Computed values

Within LDA, the (100) facet of Cd6SSe4Te in #5 (19.4 Å film) is found to have an ionization energy of 5.7 eV.

Within HISS, a free-standing 2D crystal of AgHS in #39 (2 layers) is found to have an ionization energy of 6.3 eV.

Within HSE06, the (100) surface of LiEuO2 in Pnma (5.6 Å film) is found to have an ionization energy of 5.8 eV.

Within LDA, the (100) facet of ordered GaP0.6As0.4 in #5 (17.5 Å film) is found to have an ionization energy of 4.8 eV.